First-principles data

α-AlF3(01-12) at its sixfold site, reaction Al* + 3 F* + 2 NH3(g) → Al vacancy + AlF(NH2)2(g) + 2 HF(g) at a top Al atom (originally bonded to 6 F), 1.92 nm² cell | RPBE//r²SCAN+rVV10 (remark: r2SCAN+rVV10 missed its lab check on which materials etch) | overall reaction energy per atom removed 5.18 eV
fluorinated (-111) facet of m-HfO2 carrying 18.3 F per square nanometre, reaction Hf* + 4 F* + 3 HBr(g) → Hf vacancy + HfFBr3(g) + 3 HF(g) at a top Hf atom (originally bonded to 6 F; already out on the surface, 6.3 Å from its lattice site), rebuilt surface geometry, in-plane cell area 1.31 nm² | r²SCAN+rVV10 (remark: this method missed its lab check on which materials etch; the surface has many rebuilt forms, and lower ones may exist; the surface is metastable, as it has a lower form) | overall reaction energy per atom removed 3.15 eV